Calculations on a-In-W-Zn-O (In:W:Zn = 3:1:2) containing an H_i defect (independent structural model 6 with 155 atoms) with DD-PBE0 (remark: a learned potential made the glass; the activation energy is too high, to judge by measurements on In-Ga-Zn oxides) yield a long-range migration barrier from the deepest site (charge +1) of 1.25 eV.